DFT results

compound & case & functional & remark & distance from the Ti atom to its nearest neighbour, Se (charge -3) [Å] & displacement of the Ti atom from the lattice site (charge -3) [Å] \\
\hline
monoclinic As$_{2}$Se$_{3}$ & Ti replacing As, Wyckoff position 4e, coordinated by 3 Se at 2.42 Å on average & r²SCAN+rVV10 & this charge state isn't settled & 2.50 & 0.80 \\